Computed values

Y3IrPdAgIn3 (P-6) by r²SCAN → L* value 78, a* coordinate in CIELAB color space -1, CIELAB b* 5, CIELAB chroma 5
Ag2AuZnGa (P21/m) by r²SCAN → magnitude of the Ga quadrupole coupling constant 5.65 MHz, highest nuclear quadrupole resonance frequency of gallium 2.95 MHz
Hf2MnGa3 (P63/mmc) by r²SCAN → occupation n_5d per Hf atom 3.1, hafnium 5d band centre (filled states only, Fermi level at zero) -1.92 eV, occupation n_3d per Mn atom 5.6, manganese 3d band centre (filled states only, Fermi level at zero) -2.63 eV, occupation n_4s per Ga atom 1.0, gallium 4s band centre (filled states only, Fermi level at zero) -7.27 eV
Tl₂MnCl₂F₂ (I4/mmm) by r²SCAN+U+rVV10 → electron band mass 0.54 m_e
LaCeMo₂O₈ (I-4) by r²SCAN+U → dNN(Mo–O) 1.85 Å, dNN(Ce–O) 2.45 Å, dNN(La–O) 2.47 Å
Mg₂AgAl₃ (R-3m) by r²SCAN → wavelength of the reflectance dip 610 nm, reflectivity at the bottom of the spectral dip 75 %
Sc₂Cu₃Si (P6₃/mmc) by r²SCAN → density of states at the Fermi level 0.51 per eV per atom
Y3Mg3Ir2Cu (P-62m) by r²SCAN → formation energy -0.55 eV atom⁻¹
CaHfNi₂ (P4/mmm) by r²SCAN → formation energy -0.26 eV atom⁻¹
Hf3Co2 (Immm) by r²SCAN → Bader partial charge averaged over Hf sites 1.13 e, Bader partial charge averaged over Co sites -1.69 e
In₃Sb₂ (P-3m1) by r²SCAN+rVV10 → L* value 85, a* coordinate in CIELAB color space -1, CIELAB b* -1, CIELAB chroma 1
BaMg3In2 (C2/m) by r²SCAN → unscreened intraband plasma energy 3.47 eV, lowest bare plasma energy over all polarisations 2.79 eV, ħω of the lowest plasmon 10.22 eV, plasmonic figure of merit −ε′/ε″ at 633 nm 0.21, αs (opaque sample) 39 %, T_vis of a 10 nm film 22 %
Ba8PdPt2In (P2/m) by r²SCAN → mean Ba Bader volume 43.1 Å3, mean Pd Bader volume 48.1 Å3, mean Pt Bader volume 51.0 Å3, mean In Bader volume 78.2 Å3
BiVO₃ (P2₁/c) by r²SCAN+U shifted to the HSE06 gap → refractive index at 589 nm nearly normal to the ab plane 2.53, principal refractive index at 589 nm (10° from a) 2.69, b-axis refractive index at 589 nm 2.72
SrMg(CO3)2 (R-3) by r²SCAN → conduction-band effective mass parallel to the ab plane 1.3 m_e, effective mass of electrons along the crystallographic c axis 2.4 m_e
SrIrO₄ (Pbcm) by HSE06 → theoretical Eg^dir 1.20 eV